- AlZnHgCuSe$_{4}$ (No. 82), temperature: 300: r2SCAN lattice thermal conductivity along c at 300 K by the Boltzmann equation in r2SCAN 1.84 W/(m K)
- Sn$_{2}$AgLiSi$_{3}$As$_{6}$ (No. 23), temperature: 300: r²SCAN+rVV10 lattice thermal conductivity along c at 300 K by the Boltzmann equation in r2SCAN 1.85 W/(m K)
- Mg3BeTe4 (P-43m), temperature: 300: r²SCAN+rVV10 lattice thermal conductivity along c at 300 K by the Boltzmann equation in r2SCAN 13.45 W/(m K)
- Ge2SiAs (R-3m), temperature: 300: r²SCAN+D4 lattice thermal conductivity along c at 300 K by the Boltzmann equation in r2SCAN 4.42 W/(m K)
- AlBeAsTe (No. 160), temperature: 300: r2SCAN lattice thermal conductivity along c at 300 K by the Boltzmann equation in r2SCAN 45.46 W/(m K)
- ordered K$_{0.75}$Na$_{0.25}$TaO$_{3}$ (No. 229), temperature: 300, grain: 20: r2SCAN lattice thermal conductivity along c at 300 K by the Boltzmann equation in r2SCAN 6.53 W/(m K)
- KAu3SnSi2Te6 (P312), temperature: 300: r²SCAN+rVV10 lattice thermal conductivity along c at 300 K by the Boltzmann equation in r2SCAN 0.65 W/(m K)
- CaSn4Te5 (I4/m), temperature: 300: r²SCAN+rVV10 lattice thermal conductivity along c at 300 K by the Boltzmann equation in r2SCAN 1.78 W/(m K)